1. gas-phase reaction ReF4 → ReF3 + F: PBE0-D3(BJ) length of the Re-F bond to the dissociating ligand before dissociation 1.850 angstrom, overall Wiberg-Mayer bond order between the leaving ligand and the rest of the complex 0.77, inverse compliance constant of the breaking bond 489 N/m, Σq_Bader over the atoms of the leaving ligand, reactant state -0.62 e, vertical electronic dissociation energy (unrelaxed fragments) 551 kJ/mol